Computed values

When the etch step (*O)2SiF2 + HF(g) + HF(g) → (*O)SiF3 + *OH + HF(g) (HF breaking the Si-O back bond, with a second HF as the proton's relay; once the site has reacted with 1 HF) on amorphous SiO2 surface bearing 1.4 free OH groups per square nanometer (Si site with initial bond lengths Si-F 1.58, 1.58 Å and Si-O 1.59, 1.60 Å, breaking the 1.60 Å bond, 1.45 nm² cell) is calculated with HSE06-D3(BJ)//r2SCAN+rVV10 (remark: r2SCAN+rVV10 missed its lab check on barriers; a lower adsorbed state, with the proton already passed, may exist; one patch of a glass that a learned potential made; one site of one small amorphous model; the surface is metastable, as it has a lower form), the intrinsic activation barrier (referenced to the adsorbed reactants) is 0.72 eV.

We ran HSE06-D3(BJ)//r2SCAN+rVV10 on the reaction H* + H* → H2(g) (recombinative desorption) with one atom from each of two neighbouring top atoms that aren't dimerised (SiH-H and SiH-H) on Si(001)-(2×1)-H surface with the in-plane lattice strained +1.5% from its unstrained value (A = 2.44 nm² per surface cell) (remark: r2SCAN+rVV10 missed its lab check on barriers; a lower path may exist) and found that its E_act is 2.69 eV and its energy barrier of the reverse surface reaction, from adsorbed products is 2.47 eV.